Computed values

La₂SSeTe₄ (Amm2)
functional: r2SCAN+D3(BJ)
lattice constant a: 4.263 Å
lattice constant b: 4.300 Å
lattice constant c: 25.48 Å
density: 6.394 g/cm³
mean distance to the nearest neighbour: 2.992 Å
mean spacing of the layers: 12.74 Å

AlCa₆Zn (I4/mmm), (100) slab, 10.5 Å thin film
functional: WC
remark: doubtful: it includes the strain energy of another functional's geometry
surface energy: 0.8 J/m2

Mg₂P₄SiSn (I4̄), (100) slab, 14.5 Å thin film
functional: LDA
calculated band gap: 1.0 eV

C₄NZr₅ (C2/m), neutral Zr vacancy (site 1 of 3), 30-site supercell, all Δμ = 0 relative to the elemental phases
functional: PET-MAD-S 1.6 (machine-learned potential)
formation energy: 9.0 eV